Computed values

ωB97X-D3(BJ) gives the first-order saddle point on the gas-phase protolysis pathway from RuOClF3 + HCl to RuOCl2F2 + HF (reaction path with 2S+1 = 1) a d(Ru–F) of the breaking bond of 2.00 angstrom, a Ru–F Mayer BO (bond being broken) of 0.54, a d(H–Cl) of the breaking bond of 1.42 angstrom, a H–Cl Mayer BO (bond being broken) of 0.66, an interatomic distance R(Ru-Cl) of the incipient bond of 2.55 angstrom and a Mayer bond order between the bond-forming Ru and Cl atoms of 0.56.
ωB97X-V predicts that the product complex (PC) for RuHF4 + H2 → RuH2F3 + HF (protolysis, gas phase) (quartet state) has a r(Ru–F) of the scissile bond of 2.25 angstrom, a ruthenium-fluorine bond order from Mayer analysis for the bond that the reaction breaks of 0.25, an interatomic distance for the H–H bond that undergoes cleavage of 2.78 angstrom, a Mayer bond order of the H-H bond cleaved in the reaction of 0.00, a distance between the Ru and H atoms that become bonded in the reaction of 1.66 angstrom and a MBO of the Ru–H bond that forms in the reaction of 0.82.
ωB97X-D3(BJ) predicts that the TS for the gas-phase reaction RuOF4 + CH3CH(CH3)OH → RuO(CH3CH(CH3)O)F3 + HF, a protolysis (reaction path with 2S+1 = 1) has a d(Ru–F) of the breaking bond of 2.14 angstrom, a Ru–F Mayer BO (bond being broken) of 0.47, a d(H–O) of the breaking bond of 1.17 angstrom, a H–O Mayer BO (bond being broken) of 0.51, an interatomic distance R(Ru-O) of the incipient bond of 2.00 angstrom and a Mayer bond order between the bond-forming Ru and O atoms of 0.66.
ωB97X-D3(BJ) gives the reactant complex of the gas-phase protolysis Ru(OH)F4 + H2O → Ru(OH)2F3 + HF (quartet) a r(Ru–F) of the scissile bond of 1.86 angstrom, a ruthenium-fluorine bond order from Mayer analysis for the bond that the reaction breaks of 0.82, a r(H–O) of the scissile bond of 0.97 angstrom, a hydrogen-oxygen bond order from Mayer analysis for the bond that the reaction breaks of 0.95, a distance between the Ru and O atoms that become bonded in the reaction of 2.16 angstrom and a MBO of the Ru–O bond that forms in the reaction of 0.40.